| Crystal | Space group | System | Functional | Calculated smallest direct gap [eV] |
|---|---|---|---|---|
| BiCuSeO | #129 | at 2.5 GPa | r2SCAN | 0.772 |